Computed values

Calculations on MgZnH4Se2O10 (P-1) with DFT (PBE) yield a mixing enthalpy with respect to C2/c MgH<sub>2</sub>SeO<sub>5</sub> and C2/c ZnH<sub>2</sub>SeO<sub>5</sub> of -0.409 meV per atom.